Computed values

r²SCAN+rVV10 predicts that a (110)-oriented surface of Ru2NiCu (No. 123) (7.2 Å thick) has an E_vac − E_F of 5.00 eV. hybrid DFT (HSE06) gives a (11-20)-oriented surface of BaGaSnH (No. 156) (9.0 Å thick) an ionization energy of 3.98 eV. PBEsol+DMFT gives 6H-BaFeO3 (P63/mmc) a largest screened d-shell local moment in the paramagnetic phase of 4.501 μ_B and a largest instantaneous d-shell magnetic moment of 4.556 μ_B. SevenNet-0 (machine-learned potential) predicts that the (010) surface of ScTaCo2Bi2 (Pmn21) (8.6 Å film) has a surface energy of 1.11 J/m^2.